## TiSi(210) [Pnma]/TiSi2(111) [Fddd] junction
r²SCAN+rVV10 results
work of separation: 2.63 J/m²
shortest distance across: 2.38 Å
contact potential: -0.136 eV

## RuSb2(110) [Pnnm]/AlInP2(112) [P-4m2] [zincblende (110)] junction
r²SCAN+rVV10 results
work of separation: 1.02 J/m²
shortest distance across: 2.50 Å
interface dipole: -0.485 eV